| Compound | System | Theory | Remark | Mean effective coordination number of Si | Mean bond length of Si [Å] | Mean Bader charge of Si [e] | Mean change in the bond vectors far from the dopants [Å] |
|---|---|---|---|---|---|---|---|
| free-standing HfO₂ slab (parent phase: polar orthorhombic Pca21, orientation: (111), cation layers: 6) | polar axis c, with 1 × (OH⁻ added on the positive face and H⁺ added on the negative face), doped with 1 Si for Hf per 45 Å² cell, dopants in the outermost cation layer at the polarization's negative face | r²SCAN+rVV10 | not checked against measurements; includes a lasting rearrangement of the host | 4.0 | 1.642 | 3.20 | 0.00 |